First-principles data

Cs2AuAs in Cmcm, at 6 GPa by HSE06 → computed E$_g$ 1.1 eV
WTa$_2$S$_5$Te in P3m1 by HSE06+D3(BJ) → computed E$_g$ 0.0 eV